Q: What does HSE06 give for interstitial N in wurtzite AlN (space group P63mc) (charge 0, spin 1/2, about Cs symmetry, nucleus: N with 1 N at 1.36 Å and 3 Al at 1.84 to 2.23 Å, part of the defect, 1.36 Å from the atom with the most spin)?
A: The p-projected spin magnetization within the atom's PAW sphere is 0.157 electrons.

Q: What does scalar-relativistic r2SCAN give for an isolated pair of neutral Y and Ta atoms (lowest electronic state found, spin-unrestricted)?
A: The expectation value of S² at a separation of 0.8 Å is 0.00, the expectation value of S² at a separation of 0.9 Å is 2.01, the expectation value of S² at a separation of 1 Å is 2.01, the expectation value of S² at a separation of 1.1 Å is 2.01, the expectation value of S² at a separation of 1.2 Å is 2.01 and the expectation value of S² at a separation of 1.3 Å is 2.01.

Task: estimate the DD-r2SCAN result for the point defect Rh_{i} in monoclinic HfO2 (space group No. 14) (net spin 0 μB at charge +1 and 1 μB at charge 0) (remark: one charge is never the lowest (negative U); such values missed their lab check).
Answer: E(q = +1, R_eq of q = 0) − E(q = +1, R_eq of q = +1) 1.72 eV, S (q = +1, from the q = 0 geometry) 65, energy of the effective phonon mode at charge +1, 1D configuration coordinate for the +1/0 transition 23 meV, E(q = 0, R_eq of q = +1) − E(q = 0, R_eq of q = 0) 1.49 eV, S (q = 0, from the q = +1 geometry) 59 and energy of the effective phonon mode at charge 0, 1D configuration coordinate for the +1/0 transition 22 meV

Task: estimate the r2SCAN + transition-state theory with a kT/h prefactor result for a regular Al-O bond near the interface of amorphous Al2O3 on amorphous In3GaZn2O8 (2.8 Å into the amorphous Al2O3 from interface 2, total charge 0, reaction: among the atoms of Al-O + HF, a step that breaks O-Al, Al-O, Al-O and O-H and forms Al-O, Al-O and O-H) (remark: one path at one site in one model; a more direct path may be much lower; an end point may not be fully relaxed; more than one step, with one saddle converged; not checked against measurements).
Answer: log₁₀ of the forward reaction rate (s⁻¹) including zero-point energy at 125 °C 6.7, log₁₀ of the forward reaction rate (s⁻¹) including zero-point energy at 400 °C 9.5, log10(k_reverse [s⁻¹]) at 125 °C, incl. ZPE 1.6 and log10(k_reverse [s⁻¹]) at 400 °C, incl. ZPE 6.5

Q: What does r2SCAN+rVV10 give for one NH3 molecule in low-density amorphous form of SiO2 (at one cell's bottleneck, in a ring of 9 Si and 9 O atoms, centred 2.8 Å from the nearest atom of the undisturbed glass, closest contact H to O 2.33 Å) (remark: the glass is a bond-switching model; one of the path's saddles is unconfirmed, so the barrier may be too low; a lower path may be missing; the top is approximate, as no saddle converged)?
A: The jump length across the barrier is 2.9 angstrom, the maximum net displacement of a glass atom in the jump over the barrier is 0.2 angstrom, the barrier height of that single hop above the higher of its two minima, at coarser numerical settings is 0.01 eV and the migration energy E_m for that individual jump from its deeper side, computed with coarser settings is 0.23 eV.

Q: What does HSE06-D3(BJ)//r2SCAN+rVV10 give for the reaction Mg* + 2 Cl* + Hacac(g) → Mg vacancy + MgCl(acac)(g) + HCl(g) at a top Mg atom (originally bonded to 5 Cl) on MgCl2 (10-14) surface (1.56 nm² cell) (remark: r2SCAN+rVV10 missed its lab check on which materials etch)?
A: The total reaction energy per atom removed is 2.82 eV.

Q: What does harmonic transition-state theory on rev-vdW-DF2 give for the decomposition of surface-bound Si2H6 to surface-bound SiH3SiH2 and H on Mo(110) with 5.3 coadsorbed Cl atoms per nm² (1.12 nm² cell) (remark: this method missed its lab check on clean surfaces' barriers; the layer rearranges into a higher form than its reference, and a lower one may exist; an adsorbate has partly split; an adsorbed state may be short-lived)?
A: The log10 of the reverse reaction rate per site in s⁻¹ at unit coverages and 300 °C is 12.8.

Q: What does PBEsol (partly with r2SCAN force constants) + T-matrix and Boltzmann transport give for the point defect P_{Al} in sapphire (Al2O3) (charge -2, P relaxed off the site, no free-carrier scattering, 1e20 defects/cm³, averaged over directions) (remark: the same calculation in r2SCAN missed its lab check on dopants that give free carriers; the defect's scattering is probably a little low)?
A: The 200 K lattice thermal conductivity is 40.6 W/m·K, the 400 K lattice thermal conductivity is 19.3 W/m·K and the 600 K lattice thermal conductivity is 13.4 W/m·K.

Q: What does LAK on r2SCAN geometries give for an O atom (bonded to 1 In, 1 Ga and 1 Zn at 1.81 to 2.10 Å) in InGaZnO4 (amorphous, low density, 5.24 g/cm³) (defect-free, quenched sample 1) (remark: such values missed their lab check; a learned potential made the glass)?
A: The ¹⁷O quadrupolar coupling constant C_Q is 4.88 MHz.

Q: What does LAK on r2SCAN geometries give for an O atom (bonded to 2 In and 1 Ga; 3.63 Å from the defect) at an O vacancy holding one H (charge +1; as H on metal; the missing O was bonded to 2 In and 1 Ga; nearest metals Ga at 1.7 Å, In at 2.1 Å, In at 2.8 Å, Ga at 3.1 Å and Ga at 3.2 Å) in amorphous indium gallium oxide with an atomic In:Ga ratio of 1:1 (remark: such values missed their lab check; a learned potential made the glass)?
A: The ¹⁷O quadrupolar coupling constant C_Q is 5.42 MHz.

Task: estimate the rev-vdW-DF2 result for the reaction CH2C(O)CHC(CH2)O* → CH2C(O)CHC(CH)O* + H* on Ru(0001) (remark: not checked against measurements).
Answer: reaction energy with each species adsorbed separately 0.43 eV

Q: What does LAK on r2SCAN geometries give for an O atom (bonded to 2 In, 1 Ga and 1 Zn at 1.81 to 2.51 Å) in amorphous oxide with a metal composition of In:Ga:Zn = 2:2:1 (defect-free, quenched sample 8) (remark: such values missed their lab check; a learned potential made the glass; the sign means little, as η is near 1)?
A: The ¹⁷O quadrupolar coupling constant C_Q is 2.41 MHz.

Q: What does HSE06 on r2SCAN geometries give for an O atom (bonded to 2 Ga and 1 Zn at 1.87 to 1.92 Å) in amorphous gallium zinc oxide with an atomic Ga:Zn ratio of 1:1 (defect-free, quenched sample 2) (remark: such values missed their lab check; a learned potential made the glass)?
A: The ¹⁷O quadrupolar coupling constant C_Q is 4.53 MHz.

Task: estimate the PBEsol ΔSCF on r2SCAN+rVV10 geometries result for a surface O atom (bonded to Si, and to Mo of the adsorbate; 0.1 Å below the adsorbate-free surface's top heavy atom) beside the adsorbed product of the step O-H* + MoO2Cl2 → O-MoO2Cl* + HCl on Si(111) surface with each topmost Si atom capped by one OH (coverage 0.87 per nm²) (remark: its lab check passed, but had no case like this; an idealized termination; the product may have lower forms; less sure, as electrons probably drifted into a level that the hole pulls down).
Answer: O 1s XPS peak position on a binding-energy scale zeroed at the adsorbate-free surface's vacuum level and calibrated with one measured line 536.45 eV

Task: estimate the rev-vdW-DF2 result for SF6 adsorbed on bare TiN(100) (coverage 0.86 per nm², reacted: split into SF2 (unbound) and 4 × F (on Ti), 4 S-F bonds opened).
Answer: shortest adsorbate–surface F–Ti distance 1.80 angstrom

Q: What does transition-state theory with Eckart tunneling on ωB97M-V//ωB97X-D3(BJ) give for the gas-phase reaction RuO4 + SiH(OSiH3)3 → RuO2(OSi(OSiH3)3)(OH) (second reactant: a molecular model of a hydride; surface modeled: silica) (remark: not checked against measurements)?
A: The log10 of the ratio of reaction rate to collision rate at 100 °C in the high-pressure limit is -9.2, the log10 of the ratio of reaction rate to collision rate at 200 °C in the high-pressure limit is -8.3, the log10 of the ratio of reaction rate to collision rate at 300 °C in the high-pressure limit is -7.7 and the log10 of the ratio of reaction rate to collision rate at 400 °C in the high-pressure limit is -7.2.